Calculated properties

At the LDA level, α-Fe<sub>2</sub>O<sub>3</sub> (R-3c) shows a formation energy of -1.54 eV/atom. Experiment gives it a formation enthalpy of -820 kJ/mol (heated to 1000 C).
At the RPA level, antifluorite Rb<sub>2</sub>O (Fm-3m) (after r2SCAN+rVV10 structural relaxation) shows a formation energy of -1.13 eV/atom. Measurements on it find a formation enthalpy of -339 kJ/mol (298 K).
At the PBE0 level, CdO (Fm-3m) shows a formation energy of -1.05 eV/atom. Measurements on it find a formation enthalpy of -60.86 kcal/mol (cubic, 298 K).
At the r²SCAN level, C40 NbSi2 (P6222) shows a formation energy of -0.54 eV/atom. Measurements on it find a formation enthalpy of -32.1 kcal/mol (298 K).